Co₂Cu (space group No. 10); r2SCAN (remark: doubtful: it includes the strain energy of another functional's geometry); formation energy per atom: 0.1 eV/atom
Ir3AlB (space group R-3m); PBEsol; formation energy per atom: -0.4 eV/atom
C₄H₁₀Se (space group No. 1); optB88-vdW (remark: doubtful: it includes the strain energy of another functional's geometry); formation energy per atom: -0.1 eV/atom
CdBe4S2Se3 (space group Imm2); r2SCAN+rVV10; formation energy per atom: -1.0 eV/atom
HgS (space group P63/mmc); PBEsol; formation energy per atom: -0.1 eV/atom; vs measured: HgS (cinnabar, P3121): formation enthalpy = -13.9 kcal/mol (red form)
BaSb₂O₆ (space group No. 15); SevenNet-0 (machine-learned potential); formation energy per atom: -1.9 eV/atom
BaTiSe₃ (space group No. 140); HSE06 (remark: doubtful: it includes the strain energy of another functional's geometry); formation energy per atom: -1.6 eV/atom
MnCo₂Ir₂ZnGa₂ (space group No. 99); BEEF-vdW; formation energy per atom: -0.3 eV/atom
AuAlSiSe₄ (space group No. 82); SevenNet-0 (machine-learned potential); formation energy per atom: -0.5 eV/atom
Zr6CoSe2 (space group P-62m); SevenNet-l3i5 (machine-learned potential); formation energy per atom: -0.7 eV/atom
Li₂SiSO₆ (space group No. 146); r2SCAN; formation energy per atom: -2.0 eV/atom
Zr2Si (space group I4/mcm); PET-OMat-S (machine-learned potential); formation energy per atom: -0.8 eV/atom; vs measured: formation enthalpy = -209.2 kJ/mol